Calculated properties

At the DFT-r2SCAN level, a Zn atom (with a share of the trapped electrons; neighbours O at 1.94, 1.95 and 2.03 Å; nearest metal In at 2.50 Å; 3.86 Å from the defect) at an O vacancy holding one H (charge -1; as H on metal; the missing O was bonded to 3 In and 1 Zn; nearest metals Zn at 1.7 Å, In at 1.9 Å, In at 2.7 Å, Zn at 3.1 Å and In at 3.2 Å) in amorphous oxide with a metal composition of In:Ga:Zn = 5:1:6 (remark: a learned potential made the glass; metals trap two of the electrons, and in HSE06 such forms are almost never as stable as charge +1) shows an increase in s-electron count within the atomic sphere relative to the same atom without the defect of 0.07. According to DLPNO-CCSD(T)/CBS//B3LYP-D4 plus ωB97M-V/SMD solvation, the oxidative attack of HO<sub>2</sub>⁻ on the Si–Si bond of the SiF<sub>3</sub>–SiH<sub>2</sub>OH cluster model of Si in water (3 additional explicit water molecules, 1 M etchant, stepwise oxidation) (remark: this method missed its lab check) has a relative Gibbs energy of the pre-reactive complex (25 °C, separated reactants as zero) of -20.0 kJ mol⁻¹, a Gibbs activation energy ΔG‡ of TS1 measured from the separate reactants (3 H transfers with formation of the Si-O bond, 25 °C) of 5.2 kJ mol⁻¹, a free energy of the adduct intermediate relative to the isolated reactants at 25 °C of -55.9 kJ mol⁻¹, a relative Gibbs energy of TS2 at 25 °C (forming Si–O, breaking Si–Si and O–O, 3 H transfers, separated reactants = 0) of -35.1 kJ mol⁻¹ and a ΔG of the product complex vs. separated reactants (25 °C) of -654.9 kJ mol⁻¹.